Simulation summary

crystal & symmetry & case & method & remark & result \\
\hline
LiRhSe2 & P-3m1 & (10-10) surface, 16.3 Å film & r2SCAN meta-GGA & - & avg. NN distance r$_{NN}$ 2.527 angstrom; film thickness (nucleus to nucleus) 15.00 angstrom; separation of the closest pair of atoms 2.390 angstrom \\
hexagonal La2O3 & P-3m1 & (10-11) surface, 8.9 Å film & HSE06 hybrid DFT & - & avg. NN distance r$_{NN}$ 2.280 angstrom; film thickness (nucleus to nucleus) 7.844 angstrom; separation of the closest pair of atoms 2.164 angstrom \\
Ag1 Cu3 Pd2 & - & (101)-oriented film, thickness ≈ 8 Å, indexed as {310} in the underlying cubic cell, Li substituted for the outermost Cu & GGA-PBEsol & - & avg. NN distance r$_{NN}$ 2.545 angstrom; z$_{max}$ − z$_{min}$ of the atomic positions 7.695 angstrom; distance from a substituted site to the nearest host atom in the film 2.520 angstrom \\
Ba2AuCu & R3m & (11-20) surface, 6.8 Å film & r2SCAN meta-GGA & - & avg. NN distance r$_{NN}$ 2.922 angstrom; film thickness (nucleus to nucleus) 4.525 angstrom; separation of the closest pair of atoms 2.557 angstrom \\
In1 La2 Pd2 & P4/mbm & (100) face, 11.7 Å thick layer & r2SCAN meta-GGA & - & avg. NN distance r$_{NN}$ 2.926 angstrom; film thickness (nucleus to nucleus) 10.37 angstrom; separation of the closest pair of atoms 2.806 angstrom \\
Co1 Si1 Ta4 & I422 & (100) face, 12.2 Å thick layer & r2SCAN meta-GGA & - & avg. NN distance r$_{NN}$ 2.541 angstrom; film thickness (nucleus to nucleus) 10.74 angstrom; separation of the closest pair of atoms 2.444 angstrom \\
MoFe4 & I4/mmm & (101) surface, 8.4 Å film & r2SCAN meta-GGA & doubtful & avg. NN distance r$_{NN}$ 2.451 angstrom; film thickness (nucleus to nucleus) 7.739 angstrom; separation of the closest pair of atoms 2.394 angstrom \\
Cs2MoOBr5 & I4mm & (100) surface, 11.2 Å film & HSE06 hybrid DFT & - & avg. NN distance r$_{NN}$ 2.623 angstrom; film thickness (nucleus to nucleus) 11.19 angstrom; separation of the closest pair of atoms 1.653 angstrom \\